Computed values

Fe1 Ni1 Pd1 Pt1 [P2/m, no. 10] was studied in optB88-vdW, where its computed band gap E_g equals 0.0 eV.